DFT results

Task: estimate the r2SCAN on r2SCAN+rVV10 geometries result for an Al atom (bonded to 2 C and Cl, and to N of the surface) of intact adsorbed AlMe2Cl on non-crystalline Si3N4 with 4.3 F and 4.3 NH terminations per nm² (surface coverage 0.86 nm⁻²) (remark: one small patch, and a learned potential made the glass; the surface is metastable, as it has a lower form).
Answer: ground-state Bader charge of Al 2.32 e, Bader charge on core-ionised Al, counting the hole's positive charge 2.43 e and extra electrons in the adsorbate's Bader volumes with the core hole relative to the ground state (overestimate of charge transfer) 0.18

Task: estimate the r2SCAN on r2SCAN+rVV10 geometries result for an Al atom (in AlCl2; bonded to 2 Cl, and to 2 O of the surface) of the adsorbed product of the step O-H* + AlCl3 → O-AlCl2* + HCl on hydroxyl-terminated hexagonal La2O3(0001) with a surface OH density of 10.0 nm⁻² (surface coverage 0.83 nm⁻²) (remark: one of several forms of this termination; the surface is metastable, as it has a lower form; the product may have lower forms).
Answer: ground-state Bader charge of Al 2.43 e